r²SCAN+U and HSE06 predicts that CaCoFeF6 (P42nm) has a stiffness coefficient c11 of 109 GPa, a stiffness coefficient c12 of 92.5 GPa, a stiffness coefficient c13 of 78.6 GPa, a stiffness coefficient c33 of 164 GPa, a stiffness coefficient c44 of 26.7 GPa and a stiffness coefficient c66 of 80.1 GPa. r²SCAN gives TiP2S6 (Fdd2) a stiffness coefficient c11 of 12.5 GPa, a stiffness coefficient c12 of 8.8 GPa, a stiffness coefficient c13 of 3.7 GPa, a stiffness coefficient c22 of 22.0 GPa, a stiffness coefficient c23 of 15.7 GPa and a stiffness coefficient c33 of 55.0 GPa. r²SCAN and HSE06 gives ZnMnGa4S8 (C2) a stiffness coefficient c46 of 0.0 GPa. r²SCAN predicts that ZnSnP2 (P-4m2) has a stiffness coefficient c11 of 143 GPa, a stiffness coefficient c12 of 27.2 GPa, a stiffness coefficient c13 of 54.8 GPa, a stiffness coefficient c33 of 112 GPa, a stiffness coefficient c44 of 56.8 GPa and a stiffness coefficient c66 of 29.7 GPa. r²SCAN+rVV10 and r²SCAN predicts that ZnBeTe2 (I-42d) has a stiffness coefficient c11 of 87.6 GPa, a stiffness coefficient c12 of 42.0 GPa, a stiffness coefficient c13 of 41.5 GPa, a stiffness coefficient c33 of 84.8 GPa, a stiffness coefficient c44 of 42.3 GPa and a stiffness coefficient c66 of 42.8 GPa. r²SCAN+rVV10 and r²SCAN predicts that Tl3PbCl5 (P41) has a stiffness coefficient c16 of 1.4 GPa. r²SCAN+rVV10 and r²SCAN gives Ca4GeSe5 (I4) a stiffness coefficient c11 of 116 GPa, a stiffness coefficient c12 of 26.5 GPa, a stiffness coefficient c13 of 15.7 GPa, a stiffness coefficient c33 of 115 GPa, a stiffness coefficient c44 of 24.2 GPa and a stiffness coefficient c66 of 36.4 GPa. r²SCAN predicts that BaAlGeH (P3m1) has a stiffness coefficient c11 of 127 GPa, a stiffness coefficient c12 of 27.5 GPa, a stiffness coefficient c13 of 23.2 GPa, a stiffness coefficient c33 of 72.8 GPa, a stiffness coefficient c44 of 41.9 GPa and a stiffness coefficient c14 of -16.3 GPa. r²SCAN gives Pb2Sb2O7 (Ima2) a stiffness coefficient c44 of 59.5 GPa, a stiffness coefficient c55 of 91.3 GPa and a stiffness coefficient c66 of 79.8 GPa. r²SCAN+U and HSE06 predicts that NiFeGaO4 (P4_122) has a stiffness coefficient c11 of 328 GPa, a stiffness coefficient c12 of 128 GPa, a stiffness coefficient c13 of 162 GPa, a stiffness coefficient c33 of 295 GPa, a stiffness coefficient c44 of 100 GPa and a stiffness coefficient c66 of 66.8 GPa. r²SCAN gives Sr2MgZrS5 (Cmc2_1) a stiffness coefficient c11 of 110 GPa, a stiffness coefficient c12 of 22.1 GPa, a stiffness coefficient c13 of 23.5 GPa, a stiffness coefficient c22 of 65.0 GPa, a stiffness coefficient c23 of 26.1 GPa and a stiffness coefficient c33 of 46.7 GPa. r²SCAN predicts that ordered Ga0.75Al0.25N (Cm) has a stiffness coefficient c11 of 367 GPa, a stiffness coefficient c12 of 106 GPa, a stiffness coefficient c13 of 127 GPa, a stiffness coefficient c22 of 375 GPa, a stiffness coefficient c23 of 126 GPa and a stiffness coefficient c33 of 350 GPa. r²SCAN gives AlPO4 (I-4) a stiffness coefficient c16 of -3.1 GPa. r²SCAN predicts that SrLaMgTaO6 (Pc) has a stiffness coefficient c44 of 99.2 GPa, a stiffness coefficient c55 of 94.1 GPa, a stiffness coefficient c66 of 71.6 GPa, a stiffness coefficient c15 of 2.5 GPa, a stiffness coefficient c25 of 0.2 GPa and a stiffness coefficient c35 of -0.7 GPa. r²SCAN+rVV10 and r²SCAN gives Mg3Al2Se6 (R3) a stiffness coefficient c15 of 0.2 GPa. r²SCAN predicts that LiH2AsO4 (Pna2_1) has a stiffness coefficient c44 of 19.8 GPa, a stiffness coefficient c55 of 16.8 GPa and a stiffness coefficient c66 of 19.5 GPa. r²SCAN gives LaAgTa2O7 (I-4m2) a stiffness coefficient c11 of 293 GPa, a stiffness coefficient c12 of 35.3 GPa, a stiffness coefficient c13 of 76.6 GPa, a stiffness coefficient c33 of 121 GPa, a stiffness coefficient c44 of 7.4 GPa and a stiffness coefficient c66 of 65.8 GPa. r²SCAN+rVV10 and HSE06 predicts that VC10N2H8F3 (I222) has a stiffness coefficient c11 of 81.7 GPa, a stiffness coefficient c12 of 11.5 GPa, a stiffness coefficient c13 of 5.6 GPa, a stiffness coefficient c22 of 42.4 GPa, a stiffness coefficient c23 of 9.5 GPa and a stiffness coefficient c33 of 260 GPa. r²SCAN+U and HSE06 gives YFe(AsO4)2 (I-4m2) a stiffness coefficient c11 of 234 GPa, a stiffness coefficient c12 of 52.0 GPa, a stiffness coefficient c13 of 111 GPa, a stiffness coefficient c33 of 339 GPa, a stiffness coefficient c44 of 65.2 GPa and a stiffness coefficient c66 of 27.8 GPa. r²SCAN+rVV10 and r²SCAN gives ordered Hg0.5Cd0.5S (Pmn2_1) a stiffness coefficient c11 of 83.1 GPa, a stiffness coefficient c12 of 55.4 GPa, a stiffness coefficient c13 of 48.6 GPa, a stiffness coefficient c22 of 81.5 GPa, a stiffness coefficient c23 of 47.6 GPa and a stiffness coefficient c33 of 93.8 GPa. r²SCAN gives InNbTeO5(TeO3) (Pca2_1) a stiffness coefficient c11 of 144 GPa, a stiffness coefficient c12 of 33.3 GPa, a stiffness coefficient c13 of 61.6 GPa, a stiffness coefficient c22 of 121 GPa, a stiffness coefficient c23 of 31.8 GPa and a stiffness coefficient c33 of 202 GPa. r²SCAN predicts that Bi(TeO3)F (Pca21) has a stiffness coefficient c44 of 9.1 GPa, a stiffness coefficient c55 of 34.0 GPa and a stiffness coefficient c66 of 20.2 GPa. r²SCAN+rVV10 and r²SCAN gives Cd4TeSe2S (I-42m) a stiffness coefficient c11 of 64.0 GPa, a stiffness coefficient c12 of 47.5 GPa, a stiffness coefficient c13 of 47.8 GPa, a stiffness coefficient c33 of 63.5 GPa, a stiffness coefficient c44 of 22.0 GPa and a stiffness coefficient c66 of 21.2 GPa. r²SCAN predicts that Ca3Ti2O7 (Imm2) has a stiffness coefficient c11 of 301 GPa, a stiffness coefficient c12 of 103 GPa, a stiffness coefficient c13 of 67.5 GPa, a stiffness coefficient c22 of 278 GPa, a stiffness coefficient c23 of 94.6 GPa and a stiffness coefficient c33 of 161 GPa. r²SCAN+rVV10 and r²SCAN predicts that Sr3As4 (Fdd2) has a stiffness coefficient c44 of 26.4 GPa, a stiffness coefficient c55 of 21.9 GPa and a stiffness coefficient c66 of 29.7 GPa. r²SCAN gives GeO (P2_12_12_1) a stiffness coefficient c11 of 55.4 GPa, a stiffness coefficient c12 of 7.7 GPa, a stiffness coefficient c13 of 13.0 GPa, a stiffness coefficient c22 of 42.4 GPa, a stiffness coefficient c23 of 31.9 GPa and a stiffness coefficient c33 of 88.9 GPa. r²SCAN+U and HSE06 gives NiV3O8 (C2) a stiffness coefficient c46 of -0.2 GPa. r²SCAN predicts that La2Ti2O7 (P21) has a stiffness coefficient c44 of 40.4 GPa, a stiffness coefficient c55 of 79.2 GPa, a stiffness coefficient c66 of 121 GPa, a stiffness coefficient c15 of 0.6 GPa, a stiffness coefficient c25 of 0.0 GPa and a stiffness coefficient c35 of 0.4 GPa. r²SCAN gives BeZnSi2P4 (I-4) a stiffness coefficient c16 of 0.8 GPa. r²SCAN gives YAl3N4 (Cm) a stiffness coefficient c44 of 47.2 GPa, a stiffness coefficient c55 of 43.6 GPa, a stiffness coefficient c66 of 75.6 GPa, a stiffness coefficient c15 of -6.4 GPa, a stiffness coefficient c25 of -1.7 GPa and a stiffness coefficient c35 of -0.7 GPa. r²SCAN predicts that Ru2SbAs3 (Pm) has a stiffness coefficient c11 of 297 GPa, a stiffness coefficient c12 of 97.7 GPa, a stiffness coefficient c13 of 99.1 GPa, a stiffness coefficient c22 of 247 GPa, a stiffness coefficient c23 of 40.9 GPa and a stiffness coefficient c33 of 355 GPa. r²SCAN+rVV10 and r²SCAN predicts that Zn2SnSe4 (I-42m) has a stiffness coefficient c11 of 56.5 GPa, a stiffness coefficient c12 of 28.3 GPa, a stiffness coefficient c13 of 33.0 GPa, a stiffness coefficient c33 of 62.7 GPa, a stiffness coefficient c44 of 33.4 GPa and a stiffness coefficient c66 of 31.5 GPa.